{"formula": "a Ge vacancy near the interface of SiO2 on Si0.75Ge0.25(110) strained to Si", "case": "6.8 Å into the Si0.75Ge0.25 from interface 1, at a site bonded to 1 Ge + 3 Si", "xc": "HISS", "remark": "one site in one model; a nearby site is lower; a lower state of another sort isn't counted; the same calculation in HSE06 missed its lab check", "effective correlation energy U for defect charge q = -1 [eV]": 0.20}
{"formula": "near-interfacial V_O center in the Al₂O₃ (amorphous)/β-Ga₂O₃(2̄01) stack", "case": "site 6.0 Å inside β-Ga₂O₃, measured from interface 1, coordinated by 4 Ga", "xc": "TASK", "remark": "one site in one model; the same calculation in HSE06 missed its lab check", "effective correlation energy U for defect charge q = +1 [eV]": -0.61}